compound & symmetry & method & absorption of a small sphere in water (400 to 700 nm) [μm²/μm³] & absorption of a small sphere in water (700 to 1350 nm) [μm²/μm³] \\
\hline
La$_{3}$Rh$_{2}$AgIn$_{3}$ & #189 & r²SCAN & 16 & 5.5 \\